First-principles data

wurtzite GaN [P63mc], P on N's site next to interstitial F, net spin 0 μB at charge +3 and 1 μB at charge +2, in a metastable form at charge +3 | DD-r2SCAN (remark: it has rearranged away from the named sites; one charge is never the lowest (negative U); such barriers missed their lab check, and real ones can be far lower) | classical capture barrier from the configuration-coordinate curves (hole capture at charge +2) 0.03 eV | Marcus capture barrier (hole capture at charge +2) 0.04 eV
diamond-cubic Ge [Fd-3m], B on Ge's site next to a vacancy of Ge, net spin 1 μB at charge -2 and 0 μB at charge -3 | DD-r2SCAN (remark: the pair isn't bound at some charges; less sure for a partly filled level; depends on the cell's size; such barriers missed their lab check, and real ones can be far lower) | classical capture barrier from the configuration-coordinate curves (electron capture at charge -2) 0.01 eV | Marcus capture barrier (electron capture at charge -2) 0.02 eV | Marcus capture barrier (hole capture at charge -3) 1.38 eV
anatase titanium dioxide, Cu dopant on a Ti site, net spin 4 μB at charge +1 and 3 μB at charge 0 | DFT-HSE06 (remark: the same atoms are lower as another defect; from an extrapolated curve; such barriers missed their lab check, and real ones can be far lower) | classical capture barrier from the configuration-coordinate curves (electron capture at charge +1) 1.10 eV | Marcus capture barrier (electron capture at charge +1) 0.73 eV
HfZrO4 (HZO) [Pc], C dopant on an O site, on the O site with 2 Hf + 2 Zr neighbours at a mean 2.19 Å, and after taking an electron on the O site with 2 Hf + 2 Zr neighbours at a mean 2.19 Å, net spin 0 μB at charge +4 and 1 μB at charge +3, in a metastable form at charge +3 | DFT-HSE06 (remark: it has rearranged away from the named sites; from an extrapolated curve; such barriers missed their lab check, and real ones can be far lower) | classical capture barrier from the configuration-coordinate curves (electron capture at charge +4) 0.01 eV | Marcus capture barrier (electron capture at charge +4) 0.00 eV